Within DFT-HSE06, Zn2HfTiN4 (P2/m) is found to have a volume per atom of 10 Å³/atom. Within MACE-MPA-0 (machine-learned potential), Ga$_{2}$N$_{5}$ScY$_{2}$ (R3m) (on the lattice of ScIn2Ga2N5) is found to have a minimum optical phonon frequency ω$_{min}$ at the Γ point (imaginary modes negative) of -51.03 cm-1.